HSE06 on r²SCAN geometries predicts that an O atom (bonded to 1 In and 2 Ga at 1.84 to 2.17 Å) in amorphous In-Ga-O with In:Ga = 1:2 (pristine, quenched model 6) (remark: such values missed their lab check; a learned potential made the glass) has a ¹⁷O quadrupolar coupling constant C_Q of -5.56 MHz.
HSE06 on r²SCAN geometries gives an O atom (bonded to 4 In; 2.79 Å from the defect) at an O vacancy (charge +2; the missing O was bonded to 2 In and 1 Ga; nearest metals In at 2.5 Å, Ga at 2.6 Å, In at 2.6 Å, In at 3.2 Å and In at 3.5 Å) in amorphous multicomponent oxide with In, Ga and Zn cations in a mole ratio of 4:1:1 (remark: such values missed their lab check; a learned potential made the glass) a ¹⁷O quadrupolar coupling constant C_Q of -2.57 MHz.
LAK on r²SCAN geometries gives an O atom (bonded to 1 Ga and 3 Zn; 3.75 Å from the defect) at interstitial H (charge -1; as a hydroxyl; nearest metals Zn at 2.3 Å, Zn at 2.3 Å, Zn at 2.4 Å, Zn at 2.4 Å and Zn at 2.5 Å) in amorphous Ga-Zn-O with Ga:Zn = 1:5 (remark: such values missed their lab check; a learned potential made the glass; it may ionize in a larger cell; metals trap two of the electrons, and in HSE06 such forms are almost never as stable as charge +1; includes a lasting rearrangement of the glass) a ¹⁷O quadrupolar coupling constant C_Q of 2.56 MHz.
r2SCAN meta-GGA gives an O atom (bonded to 4 Zn; 3.19 Å from the defect) at interstitial H (charge -1; as a hydroxyl; nearest metals Zn at 2.4 Å, Zn at 2.6 Å, Zn at 2.7 Å, Zn at 2.9 Å and Zn at 3.0 Å) in amorphous In-Zn-O with In:Zn = 1:5 (remark: such values missed their lab check; a learned potential made the glass; it may ionize in a larger cell; metals trap two of the electrons, and in HSE06 such forms are almost never as stable as charge +1) a ¹⁷O quadrupolar coupling constant C_Q of 1.78 MHz and an electric field gradient asymmetry parameter of 0.69.